According to HSE06-D3(BJ)//r2SCAN+rVV10 with a CCSD(T) cluster correction, the etch step (*O)SiF3 + HF(g) + H2O(g) → *OH + H2O(g) + SiF4(g) (HF breaking the last Si-O back bond, with H2O as the proton's relay; once the site has reacted with 2 HF) on α-cristobalite SiO2(101) with a surface fluorine density of 4.9 nm⁻² (simulation box with 1.63 nm² in-plane area) (remark: r2SCAN+rVV10 missed its lab check on barriers; a higher saddle may lie on the way; the saddle covers only a later part of the step) has an activation energy from the adsorbed state of 0.86 eV, an E(TS) − E(separated reactants) of -0.07 eV and a maximum energy increase from any state to any later state along the reaction path, counting desorption of 0.86 eV.
According to optB88-vdW//rev-vdW-DF2, the formation of surface-bound C6H6 and O from adsorbed cyclo[CH(O)CHCHCHCHCH] on Mo(321) (remark: not checked against measurements) has a reaction energy for separately adsorbed reactants and products of -1.56 eV.
At the HISS level, N on O's site in amorphous In-Zn oxide (In:Zn = 1:1) (at an O site originally bonded to Zn at 1.86 Å, Zn at 1.88 Å, In at 2.07 Å) (remark: a learned potential made the glass; not checked against measurements, and a related check on crystals missed; one site in one model) shows a reaction energy ΔE for V_O (charge 0) + ½N2 → filled site (charge -1) with E_F at the conduction band minimum (negative if favourable) of 0.50 eV and a reaction energy ΔE for V_O (charge +2) + ½N2 → filled site (charge -1) with E_F at the conduction band minimum (negative if favourable) of -1.21 eV.
At the ωB97M-V//r2SCAN+rVV10 level, the reaction C6H4N3* + H2 → benzotriazole + H* at a full inhibitor layer of benzotriazole (bound by benzotriazole + OH* → C6H4N3* + H2O; 3.6 per nm²) on amorphous Al2O3 with 7.2 OH/nm² (1.11 nm² of surface per supercell) (remark: r2SCAN+rVV10 missed its lab check on layers' densities and losses; includes a surface proton's move; one patch of a glass that a learned potential made; other bonds change too; the slab has a lower form) shows an activation barrier from the adsorbed state of 1.66 eV.
At the RPBE on r2SCAN+rVV10 geometries level, isolated vanadium atom on a free-standing hexagonal BN monolayer with a single boron vacancy (remark: not checked against measurements; leaving the opening costs more) shows an activation energy for penetration of the sheet from the site where it lands of 1.25 eV.
According to r²SCAN, an In atom (bonded to 5 O; 3.78 Å from the defect) at an O vacancy holding one H (charge +1; as H on metal; the missing O was bonded to 2 In and 1 Ga; nearest metals Ga at 1.8 Å, In at 2.3 Å, In at 2.7 Å, Zn at 3.2 Å and In at 3.5 Å) in amorphous InGaZnO4 with a low mass density of 4.75 g cm⁻³ (remark: not checked against measurements; a learned potential made the glass; without the cell's charged background, about 0.2 eV higher per unit of positive charge; with the core hole its sign may differ) has an initial-state In 1s core-level shift (CLS) from the mean In binding energy in the defect-free film of 0.00 eV and an initial-state contribution to the In 1s binding energy shift, referenced to the same atom with no defect present of 0.14 eV.
At the optB88-vdW//rev-vdW-DF2 level, the reaction Al(dmap)Cl* → AlCl* + dmap* on Al-terminated θ-CuAl2(001) (dmap: 1-dimethylamino-2-propoxide) (remark: this method puts whole depositions too far uphill) shows a reaction energy for separately adsorbed reactants and products of 0.48 eV.
According to CCSD(T)//ωB97X-D3(BJ), the gas-phase dissociative electron attachment e⁻ + GeMeCl3 → GeCl3 + CH3⁻ (remark: not checked against measurements) has a 0 K thermochemical limit for the reaction of 3.38 eV.